We ran harmonic transition-state theory on rev-vdW-DF2 on the reaction Co(iPr-amd)2* → Co(CH3CH(CH2)NC(CH3)NCH(CH3)CH3)(iPr-amd)* + H* on Co/Si-terminated CoSi(100) precovered with 3.8 I per nm² (1.56 nm² cell, iPr-amd: N,N'-diisopropylacetamidinate) (remark: this method missed its lab check on clean surfaces' barriers; the barrier may be too high, as the path starts above the reactants' lowest state; the search may have missed a lower arrangement of the layer; may be too fast, as any rise to the separated fragments isn't counted) and found that its log10 of the forward rate coefficient in s⁻¹ at 200 °C is 3.1, its log10 of the forward rate coefficient in s⁻¹ at 300 °C is 4.7 and its log10 of the forward rate coefficient in s⁻¹ at 400 °C is 5.8.

When the reaction HfF4* → HfF3* + F* on Hf/N-terminated HfN(100) is calculated with harmonic transition-state theory on rev-vdW-DF2 (remark: this method missed its lab check on barriers), the log10 of the forward rate coefficient in s⁻¹ at 200 °C is 0.0, the log10 of the forward rate coefficient in s⁻¹ at 300 °C is 2.3, the log10 of the forward rate coefficient in s⁻¹ at 400 °C is 3.9, the 300 °C reverse rate constant per site at unit coverages, log10(k/s⁻¹) is 5.0 and the log₁₀ of the surface reaction probability per collision from the gas phase at 300 °C is 0.0.

When the reaction Ir(EtCp)(chd)* → Ir(chd)* + (EtCp)* on Ir(111) precovered with 5.6 NH per nm² (1.61 nm² cell, chd: 1,3-cyclohexadiene) is calculated with harmonic transition-state theory on rev-vdW-DF2 (remark: this method missed its lab check on clean surfaces' barriers; the layer rearranges into a lower form than its reference; counts from the reactant's rearranged layer; the top may be too high, as its layer is in a higher form than the reactant's; the search may have missed a lower arrangement of the layer; the path may rise further; only an estimate, as no saddle converged; may be too fast, as any rise to the separated fragments isn't counted), the log10 of the forward rate coefficient in s⁻¹ at 200 °C is -3.2, the log10 of the forward rate coefficient in s⁻¹ at 300 °C is -0.4 and the log10 of the forward rate coefficient in s⁻¹ at 400 °C is 1.6.

We ran harmonic transition-state theory on optB88-vdW//rev-vdW-DF2 on CH3CH* → CH3C* + H* on Al/Cu-terminated θ-CuAl2(101) (remark: the same calculation in rev-vdW-DF2 missed its lab check on barriers) and found that its log10 of the forward rate coefficient in s⁻¹ at 200 °C is 1.1, its log10 of the forward rate coefficient in s⁻¹ at 300 °C is 3.2, its log10 of the forward rate coefficient in s⁻¹ at 400 °C is 4.6 and its 300 °C reverse rate constant per site at unit coverages, log10(k/s⁻¹) is 6.3.

When the step Ru(acac)2(CO)2* → Ru(CH3C(O)CHC(CH2)O)(acac)(CO)2* + H* on the (0001) face of ruthenium precovered by 13.2 Al atoms per nm² (1.59 nm² cell, acac: acetylacetonate) is calculated with harmonic transition-state theory on RPBE//rev-vdW-DF2 (remark: the surface itself rearranges; the search may have missed a lower arrangement of the layer; may be too fast, as any rise to the separated fragments isn't counted), the log10 of the forward rate coefficient in s⁻¹ at 200 °C is 0.3, the log10 of the forward rate coefficient in s⁻¹ at 300 °C is 2.6, the log10 of the forward rate coefficient in s⁻¹ at 400 °C is 4.3 and the log₁₀ of the surface reaction probability per collision from the gas phase at 300 °C is -19.6.

We ran harmonic transition-state theory on r2SCAN+rVV10//rev-vdW-DF2 on the reaction Si3H8* → SiH3SiH2SiH2* + H* on Si-terminated CoSi2(111) precovered with 3.4 (EtCp) per nm² (1.49 nm² cell) (remark: the same calculation in rev-vdW-DF2 missed its lab check on clean surfaces' barriers; the layer has a lower arrangement that the search missed; the barrier may be too high, as the path starts above the reactants' lowest state) and found that its log10 of the forward rate coefficient in s⁻¹ at 200 °C is -6.6, its log10 of the forward rate coefficient in s⁻¹ at 300 °C is -3.5, its log10 of the forward rate coefficient in s⁻¹ at 400 °C is -1.4 and its log10(sr) at 300 °C, with sr the reactive sticking coefficient without blocking by the layer is -16.5.

When the formation of N(CH3)2* and NH2* from (CH3)2NNH2* on molybdenum (110) precovered with CH2CHCH2 at an areal density of 2.7 × 10¹⁴ cm⁻² (supercell area of 1.12 nm²) is calculated with harmonic transition-state theory on RPBE//rev-vdW-DF2 (remark: the layer rearranges into a higher form than its reference, and a lower one may exist; may be too fast, as any rise to the separated fragments isn't counted), the log10 of the forward rate coefficient in s⁻¹ at 200 °C is 6.4, the log10 of the forward rate coefficient in s⁻¹ at 300 °C is 7.5 and the log10 of the forward rate coefficient in s⁻¹ at 400 °C is 8.3.

We ran harmonic transition-state theory on r2SCAN+rVV10//rev-vdW-DF2 on the reaction SiHCl3* → SiCl3* + H* on Ni-terminated δ-Ni2Si(100) (axes b < a < c) precovered with 5.7 CO per nm² (1.05 nm² cell) (remark: the same calculation in rev-vdW-DF2 missed its lab check on clean surfaces' barriers; the layer rearranges into a higher form than its reference, and a lower one may exist; it may split as it lands; may be too fast, as any rise to the separated fragments isn't counted) and found that its log10 of the forward rate coefficient in s⁻¹ at 200 °C is 11.6, its log10 of the forward rate coefficient in s⁻¹ at 300 °C is 11.9 and its log10 of the forward rate coefficient in s⁻¹ at 400 °C is 12.2.

We ran harmonic transition-state theory on r2SCAN+rVV10//rev-vdW-DF2 on the reaction Ni(EtCp)2* → Ni(EtCp)* + (EtCp)* on Al/Ni-terminated NiAl(110) precovered with 1.8 CH3CH(CH2)CH3 per nm² (supercell area of 1.64 nm²) (remark: the same calculation in rev-vdW-DF2 missed its lab check on clean surfaces' barriers; DFT didn't follow the whole path; may be too fast, as any rise to the separated fragments isn't counted) and found that its log10 of the forward rate coefficient in s⁻¹ at 200 °C is 5.0, its log10 of the forward rate coefficient in s⁻¹ at 300 °C is 6.5, its log10 of the forward rate coefficient in s⁻¹ at 400 °C is 7.4 and its log10(sr) at 300 °C, with sr the reactive sticking coefficient without blocking by the layer is -7.2.

When the reaction Sc(N(CH3)2)2* → Sc(N(CH3)2)* + N(CH3)2* on Sc/Si-terminated ScSi(010) (axes c < a < b) is calculated with harmonic transition-state theory on rev-vdW-DF2 (remark: this method missed its lab check on barriers; the saddle has no imaginary mode on a rigid slab), the log10 of the forward rate coefficient in s⁻¹ at 200 °C is 1.4, the log10 of the forward rate coefficient in s⁻¹ at 300 °C is 3.5, the log10 of the forward rate coefficient in s⁻¹ at 400 °C is 5.0 and the 300 °C reverse rate constant per site at unit coverages, log10(k/s⁻¹) is 11.1.

We ran harmonic transition-state theory on rev-vdW-DF2 on the reaction ZrCpCl2* → ZrCpCl* + Cl* on Al-terminated D023-ZrAl3(110) (remark: this method missed its lab check on barriers) and found that its log10 of the forward rate coefficient in s⁻¹ at 200 °C is 8.8, its log10 of the forward rate coefficient in s⁻¹ at 300 °C is 9.5, its log10 of the forward rate coefficient in s⁻¹ at 400 °C is 10.0 and its 300 °C reverse rate constant per site at unit coverages, log10(k/s⁻¹) is 7.5.

We ran harmonic transition-state theory on optB88-vdW//rev-vdW-DF2 on the reaction Rh(EtCp)* → Rh* + (EtCp)* on Rh(211) (remark: the same calculation in rev-vdW-DF2 missed its lab check on barriers; an adsorbate's ring lies on the surface, and has nearly left its metal; an earlier saddle may be higher) and found that its log10 of the forward rate coefficient in s⁻¹ at 200 °C is 7.0, its log10 of the forward rate coefficient in s⁻¹ at 300 °C is 8.0 and its log10 of the forward rate coefficient in s⁻¹ at 400 °C is 8.7.